[Co(C6H5N3)(OH)(H2O)4]²⁺ dissolved in water, octahedral, singlet, ligand bound by 1 ring N, protonated at ring N; ligand, in any protonation state: benzotriazole | B3LYP-D4/C-PCM with no outer waters | Co–N(ring) bond length: 1.912 angstrom | Co–O(hydroxide) bond distance: 1.835 angstrom | shortest Co–O(aqua) bond length: 1.929 angstrom | longest Co–water bond distance: 1.984 angstrom